Mn$_{\mathrm{Si}}$ in 4H-carborundum (polytype: 4H, defect charge: -2, total spin: 5/2, Si site: hexagonal, approx. defect point group: C3v) was studied in hybrid DFT (HSE06), where its summed spin population Σρ(C) equals 0.32 electrons, its summed spin population Σρ(Mn) equals 4.36 electrons and its summed spin population Σρ(Si) equals 0.32 electrons.